r2SCAN on r2SCAN+rVV10 geometries gives an isolated slab with 5 metal-atom layers built from bulk non-polar Pbcn Hf0.5Zr0.5O2 in the (111) orientation (4.9 x 5.7 x 5.2 Å reference cell for hkl, interleaved Hf and Zr planes, top and bottom surfaces each with 4 H2O adsorbed per 48 Å² cell) (remark: not checked against measurements) an energy relative to the bulk monoclinic (P21/c) phase and free H2O at 0 K of 7.7 meV per cation and an energy of the crystal that it was cut from relative to the bulk monoclinic (P21/c) phase of 107.4 meV per cation.

r2SCAN+rVV10 predicts that a freestanding HfO2 membrane with (100) faces and 8 cation layers, derived from the tetragonal P42/nmc polymorph (indexing cell 3.6 Å × 3.6 Å × 5.2 Å, H2O uptake of 5 per 37 Å² per side) (remark: not checked against measurements; it may have no barrier to the lower form; only metastable) has an energy relative to the bulk monoclinic (P21/c) phase and free H2O at 0 K of -110.2 meV per cation and an energy above the lowest structure found for this film of 25 meV per cation.

LDA on r2SCAN+rVV10 geometries gives a free-standing (112) film of 8 cation layers cut from tetragonal (P42/nmc) ZrO2 (indexed on a 3.6 × 3.6 × 5.2 Å cell, with 3 H2O taken up on each face per 37 Å² cell) (remark: not checked against measurements; it may have no barrier to the lower form; only metastable) an energy relative to the bulk monoclinic (P21/c) phase and free H2O at 0 K of -80.7 meV per cation.